DFT results

| Crystal | Symmetry | Functional | Remark | Formation energy from the elements [eV/atom] |
|---|---|---|---|---|
| BePbHgSe3 | Cm | DFT (r2SCAN) | - | -0.47 |
| NbSn3S2Se6 | P3m1 | hybrid DFT (HSE06) | doubtful: it includes the strain energy of another functional's geometry | -0.49 |
| intermetallic Ag7Cu | I4/mmm, no. 139 | DFT-PBEsol | - | 0.04 |
| intermetallic Mo8Cr | I4/mmm, no. 139 | MACE-MPA-0 (machine-learned potential) | - | 0.03 |